DFT results

orthorhombic Nb₃Rh₄Pd in Pmma by r2SCAN meta-GGA → density of electronic states at εF 0.65 per eV per atom
monoclinic MgPtAu₄ in C2/c by r2SCAN meta-GGA → perceptual lightness L* 79, colour parameter a* 2, b* 6, CIELAB chroma C* 7
rhombohedral Mg₄Pt₃Ag in R3̄m by r2SCAN meta-GGA → platinum 5d occupation number per atom 9.5, occupied Pt 5d band centre relative to EF -3.23 eV, silver 4d occupation number per atom 9.9, occupied Ag 4d band centre relative to EF -5.52 eV
tetragonal Au₄Zn₃Ga in I4/mmm by r2SCAN meta-GGA → Bader volume averaged over Au sites 20.1 Å3, Bader volume averaged over Zn sites 11.4 Å3, Bader volume averaged over Ga sites 12.7 Å3